Calculated properties

monoclinic Ga5N2Sb2As [C2] by DFT (PBEsol) -> formation energy referenced to the C2 phases of Ga5N2As3 and Ga5N2Sb3 17.79 meV per atom